{"compound": "TiAgAl2", "space_group": "No. 123", "method": "HSE", "remark": "doubtful: it includes the strain energy of another functional's geometry", "formation energy from the elements [eV per atom]": -0.29}
{"compound": "ordered CrTe1.25Se0.75", "space_group": "No. 146", "method": "r²SCAN", "formation energy from the elements [eV per atom]": -0.40}
{"compound": "KLiMgTe2", "space_group": "No. 119", "method": "PET-MAD-S 1.6+D3(BJ) (machine-learned potential)", "formation energy from the elements [eV per atom]": -1.24}
{"compound": "Ba2SeH2", "space_group": "No. 164", "method": "LDA", "formation energy from the elements [eV per atom]": -1.17}
{"compound": "HfZn2", "space_group": "No. 164", "method": "GGA-PBEsol", "formation energy from the elements [eV per atom]": -0.14}
{"compound": "LiPdAu6", "space_group": "No. 139", "method": "LDA", "remark": "doubtful: it includes the strain energy of another functional's geometry", "formation energy from the elements [eV per atom]": -0.17}
{"compound": "Y2AsBi", "space_group": "No. 129", "method": "r2SCAN+SOC", "formation energy from the elements [eV per atom]": -1.01}
{"compound": "MgZrFe4", "space_group": "F-43m", "method": "SCAN", "remark": "doubtful: it includes the strain energy of another functional's geometry", "formation energy from the elements [eV per atom]": -0.10}
{"compound": "YPd6Al", "space_group": "No. 123", "method": "GGA-PBEsol", "formation energy from the elements [eV per atom]": -0.74}
{"compound": "Ba2Ag2Al", "space_group": "No. 71", "method": "TM", "formation energy from the elements [eV per atom]": -0.16}
{"compound": "NbSiC", "space_group": "No. 129", "method": "mBEEF", "formation energy from the elements [eV per atom]": -0.03}
{"compound": "ScGe2TaO6", "space_group": "No. 38", "method": "rev-vdW-DF2", "remark": "doubtful: it includes the strain energy of another functional's geometry", "formation energy from the elements [eV per atom]": -2.46}
{"compound": "TaZr3C4", "space_group": "Pm-3m", "method": "r2SCAN+SOC", "formation energy from the elements [eV per atom]": -0.99}
{"compound": "NbRu", "space_group": "No. 59", "method": "optB88-vdW", "remark": "doubtful: it includes the strain energy of another functional's geometry", "formation energy from the elements [eV per atom]": 0.07}
{"compound": "CuBO2", "space_group": "C2/c", "method": "r2SCAN+D3(BJ)", "formation energy from the elements [eV per atom]": -1.62}
{"compound": "Ag3PS2Te2", "space_group": "C2", "method": "r²SCAN", "formation energy from the elements [eV per atom]": -0.13}
{"compound": "Pt5Ga", "space_group": "C2/m", "method": "r²SCAN", "formation energy from the elements [eV per atom]": -0.27}
{"compound": "Y3PS2", "space_group": "No. 164", "method": "PET-OMat-S (machine-learned potential)", "formation energy from the elements [eV per atom]": -1.95}
{"compound": "SrRuNiSi2", "space_group": "No. 119", "method": "PET-OMat-S (machine-learned potential)", "formation energy from the elements [eV per atom]": -0.61}
{"compound": "Cs2Te5", "space_group": "No. 12", "method": "WC", "remark": "doubtful: it includes the strain energy of another functional's geometry", "formation energy from the elements [eV per atom]": -0.61}
{"compound": "Li4Ge4As3P", "space_group": "R3m", "method": "LDA", "remark": "doubtful: it includes the strain energy of another functional's geometry", "formation energy from the elements [eV per atom]": -0.30}
{"compound": "Sr2MgIn3", "space_group": "No. 8", "method": "GGA-PBEsol", "formation energy from the elements [eV per atom]": -0.43}
{"compound": "ordered Ba0.75Sr0.25", "space_group": "No. 65", "method": "PET-OMat-S (machine-learned potential)", "formation energy from the elements [eV per atom]": 0.00}
{"compound": "RhGa2", "space_group": "No. 140", "method": "PET-OMAD-S (machine-learned potential)", "formation energy from the elements [eV per atom]": -0.51}
{"compound": "W2Al2SO7", "space_group": "No. 44", "method": "GGA-PBEsol", "formation energy from the elements [eV per atom]": -2.08}
{"compound": "ordered NaBr0.25Cl0.75", "space_group": "No. 221", "method": "PET-MAD-S 1.6 (machine-learned potential)", "formation energy from the elements [eV per atom]": -2.05}
{"compound": "Ba2MnZn2Sb2O2", "space_group": "No. 139", "method": "HSE", "formation energy from the elements [eV per atom]": -1.38}
{"compound": "BaSe2S", "space_group": "No. 9", "method": "PBEsol+SOC", "remark": "doubtful: it includes the strain energy of another functional's geometry", "formation energy from the elements [eV per atom]": -0.99}
{"compound": "Pt5Cd", "space_group": "No. 65", "method": "GAM", "formation energy from the elements [eV per atom]": -0.14}
{"compound": "MgSnAsP", "space_group": "I212121", "method": "PET-OMat-S (machine-learned potential)", "formation energy from the elements [eV per atom]": -0.31}
{"compound": "KLiZnO2", "space_group": "No. 156", "method": "TM", "formation energy from the elements [eV per atom]": -1.55}
{"compound": "W8Al3B", "space_group": "No. 89", "method": "GGA-PBEsol", "formation energy from the elements [eV per atom]": 0.12}